DFT results

When a neutral vacant Al site (VAl) (site 1 of 7) in Co3Ni4Al7 (Pm) (supercell size: 28 atoms) is calculated with DFT (r2SCAN), the density of states within about 0.4 eV of the Fermi level is 0.504 states/eV per atom.